La2Pt2Sn (P4/mbm); r²SCAN; La 5d electron count per atom (filled states) 2.1; La 5d-band center vs. EF (occupied states) -2.91 eV; La 4f electron count per atom (filled states) 0.2; La 4f-band center vs. EF (occupied states) -2.21 eV; Pt 5d electron count per atom (filled states) 9.0; Pt 5d-band center vs. EF (occupied states) -3.28 eV
C6H5BKN3 (P-1); r2SCAN+rVV10; B/G ratio 2.27; speed of sound (longitudinal) 3.48 km s⁻¹; transverse wave speed cT 1.83 km s⁻¹; average acoustic velocity 2.05 km s⁻¹; Debye temperature 259 K; κL,min 0.71 W/m·K
Na2AgCuCl4 (Pmn21); r2SCAN+rVV10; EFG Vzz (Cu) 7.14 ×10²¹ V/m²; Cu-site field-gradient asymmetry parameter 0.32; size of the Cu NMR quadrupolar coupling CQ 38.0 MHz; Cu NQR frequency ν_NQR (highest line) 19.3 MHz
Y2ZnO4 (Fd-3m); r²SCAN; O NQR frequency ν_NQR (highest line) 1.05 MHz